r²SCAN predicts that the point defect Sn_{Mo} (site 1 of 2) in hexagonal ordered Mo0.5W0.5N (P-6m2, #187) (16.7% Sn-doped) has an average distance from the dopant site to its 6 nearest neighbors of 2.685 Å and a volume change per atom of 4.694 %.
GGA-PBEsol predicts that the point defect F_{O} (site 1 of 4) in rhombohedral magnesia (R-3m, #166) (12.5% F-doped) has an average distance from the dopant site to its 6 nearest neighbors of 2.373 Å and a volume change per atom of 12.58 %.
r²SCAN gives the point defect B_{C} (site 2 of 3) in rhombohedral ordered Ta0.8Nb0.2C (R-3m, #166) (6.67% B-doped) (remark: doubtful: the cell may not be fully relaxed) an average distance from the dopant site to its 6 nearest neighbors of 2.246 Å.